Task: estimate the HSE06 result for S on a lattice site paired with Sb on a lattice site (SSi–SbSi) in diamond cubic Si (charge 0, spin 1/2, about C3v symmetry, nucleus: Si with 4 Si at 2.35 to 2.37 Å, 3.75 Å from the atom with the most spin, mean of 6 alike) (remark: the cell is far too small for this state; the isotropic part lacks core polarization).
Answer: weakest principal silicon-29 hyperfine coupling -14.8 MHz, median-magnitude eigenvalue of A(²⁹Si) -15.9 MHz and ²⁹Si HF tensor principal value A$_{ii}$ (largest in magnitude) -17.6 MHz